Simulation summary

Nb
functional: PBE
average DOS within approximately ±0.2 eV of the Fermi level: 1.556 states/eV per atom
average Fermi velocity: 5.489 10⁵ m/s

intermetallic SrAu5 [P6/mmm]
functional: r2SCAN
average DOS within approximately ±0.2 eV of the Fermi level: 0.376 states/eV per atom

NbWCN [Pmm2], +6.75% shear, axes [010] and [001]
functional: PBEsol
average DOS within approximately ±0.2 eV of the Fermi level: 0.111 states/eV per atom

CoPd5Br2 (cobalt palladium bromide), 2D sheet
functional: r2SCAN
average DOS within approximately ±0.2 eV of the Fermi level: 0.805 states/eV per atom
spin polarization near EF: -47.23 %
maximum spin magnetic moment on a single atom: 2.456 μ_B